DFT results

Crystal  Symmetry  System  Method  Remark  Result
LaYFe$_{2}$CGe$_{2}$  #8  uniaxial strain ε = -0.5% along [100]  PET-OMat-S (machine-learned potential)  -  energy relative to the unstrained structure 0.268 meV/atom; uniaxial stress σ (positive in tension) -0.997 GPa
In$_{3}$Ga$_{2}$BSb$_{6}$  #156  (11-20) biaxial strain, ε$_{∥}$ = +2%, ε$_{⊥}$ = 0  PET-OMat-S (machine-learned potential)  -  energy relative to the unstrained structure 7.554 meV/atom; direction-averaged in-plane stress σ$_{ip}$ (positive for tension) 1.859 GPa
argyrodite Li$_{6}$PO$_{5}$Br  -  under biaxial strain of +1.5% in the (001) plane  SevenNet-0 (machine-learned potential)  -  energy relative to the unstrained structure 1.586 meV/atom; direction-averaged in-plane stress σ$_{ip}$ (positive for tension) 1.459 GPa
cubic perovskite SrTaO$_{3}$  -  (110) biaxial strain, ε$_{∥}$ = +4.5%, ε$_{⊥}$ = 0  PET-MAD-S 1.6 (machine-learned potential)  -  energy relative to the unstrained structure 60.86 meV/atom; direction-averaged in-plane stress σ$_{ip}$ (positive for tension) 14.92 GPa
V$_{3}$W$_{5}$  #229  uniaxial strain ε = -1.2% along [111]  DFT-PBEsol  doubtful  energy relative to the unstrained structure 2.166 meV/atom
Pd8Ga6SnGe  R3  -0.5% biaxial strain in the (0001) plane  PET-OMAD-S (machine-learned potential)  -  energy relative to the unstrained structure 0.410 meV/atom; direction-averaged in-plane stress σ$_{ip}$ (positive for tension) -0.904 GPa
TaRuCo2  I4/mmm  +0.8% biaxial strain in the (001) plane  PET-OMat-S (machine-learned potential)  -  energy relative to the unstrained structure 2.009 meV/atom; direction-averaged in-plane stress σ$_{ip}$ (positive for tension) 3.038 GPa
CaCdCu$_{4}$O$_{6}$  #25  under biaxial strain of +1% in the (001) plane  PET-MAD-S 1.6 (machine-learned potential)  -  energy relative to the unstrained structure 1.481 meV/atom; direction-averaged in-plane stress σ$_{ip}$ (positive for tension) 1.977 GPa
SmAsSe  #129  under biaxial strain of -3.6% in the (001) plane  SevenNet-0 (machine-learned potential)  -  energy relative to the unstrained structure 30.48 meV/atom; direction-averaged in-plane stress σ$_{ip}$ (positive for tension) -5.793 GPa
Ti3C2Si  P63/mmc  +0.75% shear strain between [11-20] and [0001]  CHGNet 0.3.0 (machine-learned potential)  -  energy relative to the unstrained structure 0.154 meV/atom; shearing stress (τ) 0.572 GPa
InGaP$_{2}$  #156  (0001) biaxial strain, ε$_{∥}$ = +1.5%, ε$_{⊥}$ = 0  PET-OMat-S (machine-learned potential)  -  energy relative to the unstrained structure 5.071 meV/atom; direction-averaged in-plane stress σ$_{ip}$ (positive for tension) 2.221 GPa
Fe$_{5}$Al$_{3}$  #65  uniaxial strain ε = -0.75% along [001]  BEEF-vdW  doubtful  energy relative to the unstrained structure 2.507 meV/atom; uniaxial stress σ (positive in tension) -3.339 GPa
Mo2Cr3C2  C2/m  +2.4% uniaxial strain along [100]  DFT-r2SCAN  -  energy relative to the unstrained structure 5.266 meV/atom; uniaxial stress σ (positive in tension) 6.999 GPa
C4H8I4Sn  P-421c  +1% biaxial strain in the (110) plane  MACE-MPA-0+D3(BJ) (machine-learned potential)  doubtful: it relaxed to a cell whose proportions differ from the given one's by over 8%  energy relative to the unstrained structure 0.213 meV/atom; direction-averaged in-plane stress σ$_{ip}$ (positive for tension) 0.176 GPa
W2Co3Ag3  Amm2  +1.5% shear strain between [100] and [001]  PET-OMat-S (machine-learned potential)  -  energy relative to the unstrained structure 0.482 meV/atom; shearing stress (τ) 0.684 GPa
GeSiO$_{4}$  #109  under biaxial strain of -1.5% in the (001) plane  rigid-ion Morse (force field)  -  energy relative to the unstrained structure 5.947 meV/atom; direction-averaged in-plane stress σ$_{ip}$ (positive for tension) -7.353 GPa